{"formula": "a single Ta adatom on Ru(0001)", "xc": "transition-state theory on PBEsol with r2SCAN+rVV10's prefactor", "remark": "the same calculation in r2SCAN+rVV10 missed its lab check on barriers", "rate constant k_hop(25 °C) per path, easiest direction [s⁻¹]": 1900, "rate constant k_hop(100 °C) per path, easiest direction [s⁻¹]": 130000, "rate constant k_hop(250 °C) per path, easiest direction [s⁻¹]": 1.5e+07, "rate constant k_hop(400 °C) per path, easiest direction [s⁻¹]": 2.1e+08}